Calculated properties

| Compound | Functional | Remark | Result |
|---|---|---|---|
| rhombohedral magnesium titanate (0001) on top of rhombohedral potassium lanthanum sulfide (0001) | r²SCAN+rVV10 with HSE06 band edges | - | valence offset (film less substrate) -1.26 eV; conduction offset (film less substrate) 0.56 eV |
| P-43m Cu3TaSe4(100) on P4/nmm SnO(001) | r²SCAN+rVV10 with HSE06 band edges | - | valence offset (film less substrate) -0.89 eV; conduction offset (film less substrate) 1.27 eV |
| tetragonal silver indium selenide (110) on top of zinc-blende zinc telluride (110) | r²SCAN+rVV10 | not checked against measurements | valence offset (film less substrate) -0.30 eV; conduction offset (film less substrate) -1.54 eV |
| cubic magnesium ditelluride (100) on top of tetragonal Cu$_2$HgSiTe$_4$ (110) | r²SCAN+rVV10 with HSE06 band edges | - | valence offset (film less substrate) -0.40 eV; conduction offset (film less substrate) 0.65 eV |
| tetragonal copper indium diselenide (110) on top of tetragonal InGaAs$_2$ (100) [zincblende (110)] | HSE06 | not checked against measurements | valence offset (film less substrate) -0.23 eV; conduction offset (film less substrate) -0.09 eV |
| cubic silicon (100) on top of orthorhombic Pb$_2$OClF (010) | r²SCAN+rVV10 with HSE06 band edges | - | valence offset (film less substrate) 2.13 eV; conduction offset (film less substrate) -0.09 eV |
| stannite Cu$_2$CdSnTe$_4$ (101) on top of zircon-type gadolinium vanadate (100) | r²SCAN+rVV10 with HSE06 band edges | 4f levels left out | valence offset (film less substrate) 3.80 eV; conduction offset (film less substrate) -0.15 eV |
| R-3m GeSb2Te4(0001) on P-3m1 CaI2(0001) | r²SCAN+rVV10 with HSE06 band edges | - | valence offset (film less substrate) 2.14 eV |
| chalcopyrite silver gallium telluride (103) on top of tetragonal silver indium selenide (103), lattice match 3 | r²SCAN+rVV10 with dielectric-dependent hybrid r²SCAN band edges | not checked against measurements | valence offset (film less substrate) 0.57 eV; conduction offset (film less substrate) 0.68 eV |
| tetragonal strontium orthotitanate (001) on top of orthorhombic strontium pyrotantalate (010) | r²SCAN+rVV10 with HSE06 band edges | - | valence offset (film less substrate) 1.57 eV; conduction offset (film less substrate) 0.74 eV |
| orthorhombic strontium zirconate (010) on top of tetragonal barium titanate (100) | r²SCAN+rVV10 with HSE06 band edges | - | valence offset (film less substrate) -0.48 eV; conduction offset (film less substrate) 1.53 eV |
| I-42d CdSnAs2(100) on F-43m AlSb(100), fit 2 | r²SCAN+rVV10 with dielectric-dependent hybrid r²SCAN band edges | not checked against measurements | valence offset (film less substrate) 0.00 eV; conduction offset (film less substrate) -1.49 eV |
| zinc-blende aluminum antimonide (110) on top of tetragonal InGaSb$_2$ (100) [zincblende (110)], lattice match 2 | r²SCAN+rVV10 | not checked against measurements | valence offset (film less substrate) -0.55 eV; conduction offset (film less substrate) 0.85 eV |
| F-43m CuCl(100) on Fm-3m HoN(100) | r²SCAN+rVV10 with HSE06 band edges | 4f levels left out | valence offset (film less substrate) -0.42 eV; conduction offset (film less substrate) 1.12 eV |
| orthorhombic tin sesquisulfide (001) on top of grossite calcium dialuminate (100) | r²SCAN+rVV10 with HSE06 band edges | - | valence offset (film less substrate) 3.33 eV; conduction offset (film less substrate) -1.33 eV |
| Fd-3m Gd2Sn2O7(110) on Pm-3m K3OI(110) | r²SCAN+rVV10 with HSE06 band edges | 4f levels left out | valence offset (film less substrate) -3.07 eV; conduction offset (film less substrate) -0.87 eV |